Crystal; Symmetry; System; Method; Remark; Result
interstitial Cu solute atom in organically modified silicate glass (SiCOH) with two methyl groups to every three Si; -; mean over cells' lowest sites; DFT (r2SCAN); "not checked against measurements; the glass is a bond-switching model; inside a band"; ε(+1/+2) − Ev -0.07 eV
Sc interstitial in a-Si3N4; -; mean over cells' lowest sites; DD-PBE0 on r2SCAN geometries; "not checked against measurements; a learned potential made the glass; the guest binds to a flaw of the glass in some cells; charge or spin leaves the guest in some cells"; ε(0/+1) − Ev 3.23 eV
Si on Sn's site in free-standing monolayer 1T-SnSe2; -; -; dielectric-dependent range-separated hybrid r2SCAN; "one charge is never the lowest in HSE06 (negative U); such values missed their lab check"; "ε(+1/+2) − Ev 0.88 eV; Ec − ε(+1/+2) 1.48 eV; vacuum-aligned ε(+2/+1) -6.16 eV"
zinc-blende GaAs; F-43m; N on As's site next to a vacancy of As, in its lowest form at each charge; DFT (r2SCAN); one charge would lose its carrier to a band; "ε(+1/+3) − Ev -0.17 eV; shift per unit pressure of the (+3/+1) defect level measured from the valence band edge, ET − EV -99 meV/GPa; pressure coefficient of the energy separation from the (+3/+1) level up to the CBM 209 meV/GPa"
Ag substituting for Mo in free-standing monolayer 2H-MoS2; -; -; r2SCAN+rVV10 + spin-orbit coupling; such values missed their lab check; "ε(0/+1) − Ev 0.25 eV; Ec − ε(0/+1) 1.48 eV; vacuum-aligned ε(+1/0) -5.88 eV; ε(-1/0) − Ev 1.22 eV; Ec − ε(-1/0) 0.51 eV; vacuum-aligned ε(0/-1) -4.90 eV"
monoclinic HfO2; P21/c; Al on Hf's site next to a vacancy of O, in its lowest form at each charge; DFT (r2SCAN); not checked against measurements; "ε(0/+1) − Ev 3.48 eV; shift per unit pressure of the (+1/0) defect level measured from the valence band edge, ET − EV 8 meV/GPa; pressure coefficient of the energy separation from the (+1/0) level up to the CBM -2 meV/GPa"
GaN (gallium nitride); -; point defect Cr_Ga; r2SCAN with HSE06 band edges; "less sure for a partly filled d or f shell; a charge may not be stable; the host's gap may be too narrow; this method missed its lab check"; "ε(+1/+2) − Ev 0.30 eV; Ec − ε(+1/+2) 2.92 eV"
monoclinic ordered Ga0.125Al0.875N; No. 8; point defect Mg_Ga, an ordered alloy; DD-RSH-CAM; this method missed its lab check; "ε(-1/0) − Ev 1.26 eV; Ec − ε(-1/0) 4.73 eV"